Calculated properties

Cd5PbS4SeTe (Cm, No. 8) | PBEsol | energy of mixing from PbCd5Se5Te and PbCd5S5Te in the Cm structure: 3.136 meV/atom